Calculated properties

## Br-loss channel forming YCl2⁻ in DEA to gaseous YCl2Br
ωB97M-V//ωB97X-D3(BJ) results
remark: not checked against measurements
thermochemical threshold energy at 0 K: 3.02 eV

## gas-phase electron-impact dissociative ionization SiCl2BrI + e⁻ → Br⁺ + SiCl2I + 2e⁻
PBE0-D3(BJ)//ωB97X-D3(BJ) results
remark: not checked against measurements
thermochemical threshold energy at 0 K: 15.47 eV